Compound  Case  Theory  Remark  Result
OH-terminated α-cristobalite SiO2(101) with 4.9 single Si-OH groups per nm²  band of the rock of CH3 bonded to N (the higher in wavenumber of 2 such; one mode per cell) at the reacting site after the step O-HfCl3* + Me2NNH2 → O-HfCl2(NHNMe2)* + HCl (earlier: HfCl4 binds at O-H and loses Cl as HCl), 1.6 nm² cell  DFT-PBEsol  not checked against measurements; the product may have lower forms; rough, from few k-points  infrared intensity per cell, sum of the two in-plane polarizations 2.1 km/mol
β-Si3N4(0001) with 6.0 NH2 and 6.0 NH per nm²  band of the bend of NH bonded to two Si (the highest in wavenumber of 3 such; one mode per cell) at the reacting site before the step N-HfCl3* + NH3 → N-HfCl2(NH2)* + HCl (earlier: HfCl4 binds at N-H and loses Cl as HCl), 1.5 nm² cell  DFT-PBEsol  not checked against measurements; rough, from few k-points  infrared intensity per cell, sum of the two in-plane polarizations 140 km/mol
OH/H-terminated Si(100)-(2×1) (one of each per dimer, all OH on the same side of the dimer row)  band of the Mo-O stretch of O bonded to Mo (one mode per cell) at the reacting site after the step O-H* + O-MoO2Cl* → (O)2MoO2* + HCl (earlier: MoO2Cl2 binds at O-H and loses Cl as HCl), 1.2 nm² cell  rev-vdW-DF2  not checked against measurements; the product may have lower forms  infrared band strength per cell for out-of-plane polarisation 90 km/mol
pristine Mo(110)  band of the bend of CH bonded to two C and two Mo (mixed with the bend of CH bonded to two C and Mo; C-C stretch of CH bonded to two C and Mo; the 4th highest in wavenumber of 7 such; 2 modes per cell) at the reacting site after the step RuCp2 → Ru(C5H5)* + C5H5*, 1.1 nm² cell  r2SCAN+rVV10  not checked against measurements; the product may have lower forms  infrared band strength per cell for out-of-plane polarisation 0.9 km/mol
amorphous InGaZnO4 with 6.9 OH/nm²  band of the bend of OH bonded to Ga (the lower in wavenumber of 2 such; one mode per cell) at the reacting site before the step O-H* + AlMe3 → O-AlMe2* + CH4, 1.2 nm² cell  r2SCAN+rVV10  not checked against measurements; one small patch, and a learned potential made the glass  infrared band strength per cell for out-of-plane polarisation 29 km/mol
Ru(0001) covered by a quarter monolayer of hcp-hollow O in a (2×2) structure  band of the antisymmetric deformation of CH3 bonded to O (2 modes per cell) at the reacting site after the step MeOH → OMe* + H* (MeOH dissociates at a bond to H), 1.0 nm² cell  DFT-PBEsol  not checked against measurements; the product may have lower forms  infrared band strength per cell for out-of-plane polarisation 0.0 km/mol
hydroxylated α-Al2O3(0001), with 15.3 bridging OH per nm²  band of the Al-O stretch of O bonded to two Al and Ru (mixed with the Ru-O stretch of O bonded to two Al and Ru; one mode per cell) at the reacting site after the step O-H* + RuCp2 → O-Ru(C5H5)* + CpH, 1.4 nm² cell  DFT-PBEsol  not checked against measurements; the product may have lower forms; rough, from few k-points  infrared intensity per cell, sum of the two in-plane polarizations 170 km/mol
Si0.5Ge0.5(100)-(2×1) with the single dangling bond of every dimer atom passivated by H  band of the bend of GeH bonded to Ge and two Si (2 modes per cell) at the reacting site after the step Si-H* + Hf(NEtMe)4 → Si-Hf(NEtMe)3* + HNEtMe, 1.2 nm² cell  DFT-PBEsol  not checked against measurements; one random arrangement of the alloy; the product may have lower forms  infrared band strength per cell for out-of-plane polarisation 0.3 km/mol
OH/H-terminated Ge(100)-(2×1) (one of each per dimer, all OH on the same side of the dimer row)  band of the torsion of CH3 bonded to N (mixed with the skeletal bend at Hf bonded to three N and O; 2 modes per cell) at the reacting site after the step O-H* + Hf(NMe2)4 → O-Hf(NMe2)3* + HNMe2, 1.3 nm² cell  rev-vdW-DF2  not checked against measurements; the product may have lower forms  infrared band strength per cell for out-of-plane polarisation 0.1 km/mol
Ir(111), with a quarter layer of O in fcc hollows (2×2)  band of the scissor of CH2 bonded to two C (the higher in wavenumber of 2 such; one mode per cell) at the reacting site after the step Ru(EtCp)2 → C14H17Ru* + H* (Ru(EtCp)2 dissociates at a C-H bond of an ethyl's CH3), 1.0 nm² cell  r2SCAN+rVV10  not checked against measurements; the product may have lower forms  infrared band strength per cell for out-of-plane polarisation 0.2 km/mol